Simulation summary

transition-state theory on r2SCAN+rVV10 predicts that the reaction O-H* + HfCl4 → O-HfCl3* + HCl at a full inhibitor layer of FC6H4NH2 (bound by FC6H4NH2 + OH* → C6H5NF* + H2O; 3.3 per nm²), less one molecule per cell, on amorphous HfO2 with 6.7 OH per nm² (1.19 nm² cell, gas at 10 Pa) (remark: not checked against measurements; one patch of a glass that a learned potential made; with estimated vibrations) has a Arrhenius activation energy of the reaction from the adsorbed state (250 °C) of 1.72 eV, a log10 of the prefactor of the reaction from the adsorbed state in s⁻¹ (250 °C) of 13.1, a log10 of the rate constant of the reaction from the adsorbed state in s⁻¹ (250 °C) of -3.5, a log10 of the reverse rate constant in s⁻¹ (250 °C) of 8.2 and a log10 of the reaction probability per collision (250 °C) of 0.0. transition-state theory on rev-vdW-DF2//r2SCAN+rVV10 predicts that the reaction WF5* + H2 → WHF4* + HF on TiN(111) with the next layer's N sites all occupied by O, H on one in three O, and the product of WF6 reacting at O-H* to give O-WF5* and HF (A = 0.93 nm², P = 10 Pa) (remark: not checked against measurements) has a Arrhenius activation energy of the reaction from the adsorbed state (250 °C) of 1.92 eV, a log10 of the rate constant of the reaction from the adsorbed state in s⁻¹ (250 °C) of -8.7, a log10 of the reverse rate constant in s⁻¹ (250 °C) of 6.0 and a log10 of the reaction probability per collision (250 °C) of -21.0. transition-state theory on rev-vdW-DF2//r2SCAN+rVV10 predicts that the reaction Ru(EtCp)2 → C14H17Ru* + H* (by C-H scission; Ru(EtCp)2 = bis(ethylcyclopentadienyl)ruthenium) at a full inhibitor layer of thiophene (bound by thiophene → C4H3S* + ½ H2; 4.7 per nm²) on bare Cu(111) (1.48 nm² cell, gas at 10 Pa) (remark: not checked against measurements; a higher saddle may lie on the way; an unconfirmed saddle; the inhibitors move aside, over an unknown barrier; with estimated vibrations) has a Arrhenius activation energy of the reaction from the adsorbed state (250 °C) of 2.71 eV, a log10 of the rate constant of the reaction from the adsorbed state in s⁻¹ (250 °C) of -12.2, a log10 of the reverse rate constant in s⁻¹ (250 °C) of 5.7 and a log10 of the reaction probability per collision (250 °C) of -25.2. transition-state theory on r2SCAN+rVV10 gives the reaction O-H* + Ir(MeCp)(chd) → O-Ir(chd)* + MeCpH (Ir(MeCp)(chd) = (1,3-cyclohexadiene)(methylcyclopentadienyl)iridium) at a full inhibitor layer of (dimethylamino)trimethylsilane (bound by SiMe3(NMe2) + H* → SiC3H9* + C2H7N; 2.8 per nm²), less one molecule per cell, on a-SiO2 with a surface OH coverage of 4.1 per nm² (A = 1.45 nm², P = 10 Pa) (remark: not checked against measurements; one patch of a glass that a learned potential made; the slab has a lower form; with estimated vibrations) a Arrhenius activation energy of the reaction from the adsorbed state (250 °C) of 1.85 eV, a log10 of the prefactor of the reaction from the adsorbed state in s⁻¹ (250 °C) of 13.5, a log10 of the rate constant of the reaction from the adsorbed state in s⁻¹ (250 °C) of -4.3, a log10 of the reverse rate constant in s⁻¹ (250 °C) of 8.4 and a log10 of the reaction probability per collision (250 °C) of -16.8.